Calculated properties

According to PBE, WGeSi (I4mm) has an atomic volume of 14.6 Å3/atom.